surface-hydroxylated anatase TiO₂(001) (4.7 OH_t/nm²), N atom (bonded to H, C and N; donating an H bond to O) of intact adsorbed 1,2,4-triazole, areal coverage of 0.78 per square nanometer / r2SCAN ΔSCF on r2SCAN+rVV10 geometries (remark: not checked against measurements; the real surface's full reconstruction is left out) / core-level N 1s binding-energy shift (relative to N bonded to H, C and N in gaseous triazole): -0.77 eV / initial-state part of the N 1s shift (relative to N bonded to H, C and N in gaseous triazole): 0.71 eV / final-state (screening) part of the N 1s shift (relative to N bonded to H, C and N in gaseous triazole): -1.48 eV
pseudomorphic Al0.25Ga0.75N on GaN(0001), N atom (bonded to 1 H at 1.01 Å, 1 Al at 1.91 Å and 2 Ga at 1.97 Å; bonded to the added H; 1.3 Å into the Al0.25Ga0.75N from the interface at the N face (000-1) of GaN) at interstitial H (charge +1; 2.3 Å into the Al0.25Ga0.75N from the interface at the N face (000-1) of GaN) in a stack / PBEsol ΔSCF on HSE06 geometries (remark: atoms' shifts narrowly missed their lab check; one small model of the interface; the alloy is an ordered stand-in) / ΔE_B(N 1s) relative to the same atom in the defect-free system: 1.13 eV / initial-state N 1s binding energy shift relative to the same atom in the defect-free structure: 0.74 eV / final-state contribution to the N 1s core-level shift relative to the same atom without the defect: 0.39 eV